With r2SCAN meta-GGA, we obtain for the neutral point defect v_Sn in intermetallic CrRh₂Sn in I4/mmm, tetragonal (32-atom supercell, referenced to the pure elements) a defect formation enthalpy ΔHf of 3.90 eV.